A Ga atom (bonded to 5 O; 3.91 Å from the defect) at an O vacancy holding two H (charge 0; as two H on metals; the missing O was bonded to 2 Ga and 1 Zn; nearest metals Ga at 1.7 Å, Zn at 2.0 Å, Ga at 2.0 Å, Ga at 3.1 Å and In at 3.4 Å) in a-InGaZnO (In:Ga:Zn = 1:3:2) was studied in DFT-r2SCAN (remark: not checked against measurements; a learned potential made the glass; with the core hole its sign may differ), where its Ga 1s XPS binding energy shift (initial-state approximation) referenced to the mean of all Ga sites in the defect-free film equals 0.48 eV and its Ga 1s BE shift (initial state only, same atom, defective minus pristine) equals 0.10 eV.
Within PBE0-D3(BJ)//ωB97X-D3(BJ), the gas-phase dissociative electron attachment e⁻ + YOCl → YCl + O⁻ (remark: not checked against measurements) is found to have a reaction threshold energy from thermochemistry at 0 K of 5.29 eV.
Within DFT-r2SCAN, a suspended (111)-oriented film, 0.67 nm in thickness, of Ir (Fm3̄m) (3 atomic layers thick, top surface covered by an ordered fluorine overlayer at 7.8 atoms nm⁻²) is found to have a Fermi-level DOS normalized per conductor atom of 0.987 states/(eV atom).
A Si-for-Ga substitution in AsGa (charge +1, atom: As with 1 Si at 2.39 Å and 3 Ga at 2.49 Å, 2.4 Å from the defect) was studied in HSE06 ΔSCF on r2SCAN geometries (remark: such values missed their lab check; one k-point can split like atoms by about 0.3 eV), where its As 3d core-level binding energy shift from the defect-free crystal equals 0.59 eV.
the dissociation step *RhH(CO) → *RhH + *CO on the (111) facet of Rh was studied in rev-vdW-DF2, where its breaking Rh-O bond distance at the TS equals 3.16 angstrom, its ν_imag of the transition state (magnitude, slab frozen) equals 56 cm-1, its q_ads(TS), net Bader charge equals -0.37 e and its change in forward activation energy on including zero-point energy equals -0.05 eV.
Within DFT-r2SCAN, an O dangling bond (backed by one Si) near the interface of SiO2 on Si(110) (5.8 Å from interface 1 on the amorphous SiO₂ side) (remark: one site in one model; shallow levels aren't counted) is found to have a charge state stable for all Fermi levels in the Si band gap of -1 e.
the aqueous cleavage of the Al-O bond of Al(OH)2(H2O)-OAl(OH)2(H2O) (a cluster model of Al2O3) by NH3 (3 further explicit waters, etchant at 1 mol/L, a path on which the metal first binds the new group) was studied in ωB97M-V/C-PCM//B3LYP-D4 (remark: this method missed its lab check; includes the metal's uptake of water; the metal may hold too few waters; forms with a further bridge, which can be much lower, were left out), where its Gibbs free energy of association of the separated reactants into the reactant complex at 25 °C equals -46.5 kJ/mol, its activation free energy from the separated reactants to the first transition state (Al–N bond formation) at 25 °C equals -1.7 kJ/mol, its ΔG(separated reactants → intermediate) at 25 °C, with the bond still intact and a new ligand other than water on the metal equals -27.2 kJ/mol, its Gibbs energy at 25 °C of the second transition state, where the aluminum–oxygen bond breaks, referenced to infinitely separated reactants equals 6.5 kJ/mol and its G(product complex) − G(separated reactants) at 25 °C equals 2.4 kJ/mol.
Within RPBE, a W-for-Si substitution in CoSi (P2₁3) (remark: not checked against measurements) is found to have a ΔEf relative to the most stable W site (Co-rich limit set by E_f = 0 for a native defect) of 0.00 eV, a ΔEf relative to the most stable W site (Si-rich limit set by E_f = 0 for a native defect) of 1.49 eV and a formation energy relative to the most stable W site, at the midpoint of the chemical potential range of 0.00 eV.
A Si atom (in C5H13O2Si; bonded to 2 O and C, and to O of the surface) of the adsorbed product of the step O-H* + Si(nPr)(OMe)3 → O-Si(nPr)(OMe)2* + MeOH on α-cristobalite SiO₂(101) surface with 4.9 single silanol groups per nm² (adsorbed at a surface density of 0.61 × 10¹⁴ per cm²) was studied in r2SCAN ΔSCF on r2SCAN+rVV10 geometries (remark: its lab check passed, but had no case like this; the product may have lower forms), where its Si 2p3/2 binding energy (referenced to the vacuum level of the adsorbate-free surface, calibrated to one measured line) equals 107.95 eV, its Si 2p3/2 binding energy shift relative to the substrate peak equals -0.70 eV, its initial-state contribution to the Si 2p3/2 core-level shift relative to the substrate peak equals -0.56 eV and its final-state relaxation term in BE(Si 2p3/2) − BE(substrate Si 2p3/2) equals -0.14 eV.
The complex formed by an Al-for-Ge substitution and an interstitial H atom in tetragonal GeO₂ (charge 0, atom: Al with 6 O at 1.82 to 1.99 Å, part of the defect) was studied in r2SCAN ΔSCF (remark: such values missed their lab check, which had only other elements), where its ΔEB(Al 2p) relative to Al_Ge (q = -1) equals 0.59 eV, its initial-state contribution to the Al 2p core-level shift relative to substitutional Al on the Ge site in charge state -1 equals 0.59 eV and its Al 2p XPS shift due to final-state effects (referenced to aluminum substituting for germanium in the -1 charge state) equals 0.00 eV.
ZnO (P63mc) with Nb on 6.25% of the Zn sites (2.6×10²¹ cm⁻³) (periodic array of neutral dopants, at the undoped r2SCAN lattice, no spin-orbit coupling) was studied in HSE06 on r2SCAN geometries (remark: not checked against measurements), where its magnetic moment per impurity atom equals 2.3 μB, its Nb magnetic moment equals 1.52 μB and its magnetic moment on the atoms neighboring Nb equals 0.10 μB.
Within r2SCAN + T-matrix and Boltzmann transport, Mg on B's site in cubic BAs (F-43m) (charge -1, no free-carrier scattering, 1e20 defects/cm³) (remark: this method missed its lab check on dopants that give free carriers) is found to have a mean phonon-defect scattering rate at 1.5 THz (force-constant perturbation only) of 0.62 ns⁻¹, a mean phonon-defect scattering rate at 2 THz (force-constant perturbation only) of 2.3 ns⁻¹, a mean phonon-defect scattering rate at 3 THz (force-constant perturbation only) of 39 ns⁻¹, a mean phonon-defect scattering rate at 4 THz (force-constant perturbation only) of 140 ns⁻¹, a mean phonon-defect scattering rate at 6 THz (force-constant perturbation only) of 78 ns⁻¹ and a mean phonon-defect scattering rate at 8 THz (force-constant perturbation only) of 56 ns⁻¹.